Calculations on an O atom (bonded to 1 In, 1 Ga and 1 Zn; 3.98 Å from the defect) at an O vacancy holding one H (charge -1; as H on metal; the missing O was bonded to 2 In and 1 Zn; nearest metals In at 2.0 Å, In at 2.1 Å, Zn at 2.4 Å, Ga at 2.8 Å and Ga at 2.9 Å) in amorphous InGaZnO4 with HSE06 on r2SCAN geometries (remark: such values missed their lab check; a learned potential made the glass; metals trap two of the electrons, and in HSE06 such forms are almost never as stable as charge +1) yield a quadrupole coupling C_Q of ¹⁷O of 4.50 MHz.